Simulation summary

trigonal Ag3 C6 Cd1 K1 N6 (space group No. 149)
functional: PBE0
calculated E_gap: 4.30 eV

monoclinic C4H10Cl2N6O4Zn (space group No. 14), P = 4 GPa
functional: DFT-HSE06
calculated E_gap: 6.04 eV

trigonal Br2 Cl4 Sn3 (space group No. 164)
functional: DFT-HSE06
calculated E_gap: 2.93 eV

CrP2 (space group P-6m2)
functional: DFT-PBEsol
calculated E_gap: 0.00 eV

monoclinic Ba3 Mg2 O14 Si4 Sr1 (space group No. 8), uniaxial [010] strain of +3%
functional: B1WC
calculated E_gap: 5.90 eV

A-type lutetium sesquioxide (space group No. 164)
functional: DFT (LDA)
calculated E_gap: 3.77 eV
experiment: Lu2O3 (cubic, Ia-3): band gap 5.8 eV

rhombohedral Ag5 Al9 Pd1 (space group No. 146), +1.2% biaxial strain parallel to (10-10)
functional: DFT-HSE06
calculated E_gap: 0.00 eV

orthorhombic Cd3 Hg2 Se5 (space group No. 44)
functional: evGW@r2SCAN
calculated E_gap: 0.53 eV

triclinic C10H12N4O5S (space group No. 1)
functional: r2SCAN+D3(BJ)
calculated E_gap: 3.41 eV

Ir5GaAl4 (space group P4/mmm)
functional: DFT-HSE06
calculated E_gap: 0.00 eV

D019 Ti3In (space group No. 194), +1% biaxial strain parallel to (0001)
functional: MS2
calculated E_gap: 0.00 eV

triclinic C6H14N4O4S2 (space group No. 2)
functional: GW (G0W0 from HSE06)
calculated E_gap: 6.13 eV

MnZn6Ga6 (space group C2/m)
functional: v2-sregTM
calculated E_gap: 0.00 eV

cubic Ga1 Ni1 Pd1 Rh1 (space group No. 216), +1% biaxial strain parallel to (001)
functional: DFT-PBEsol
calculated E_gap: 0.00 eV

monoclinic Bi3 S3 Sb1 (space group No. 11)
functional: DFT-HSE06
calculated E_gap: 1.06 eV

NaLiMgZrSe4 (space group P2/m), -1.5% uniaxial strain along [100]
functional: revPBE0
calculated E_gap: 2.01 eV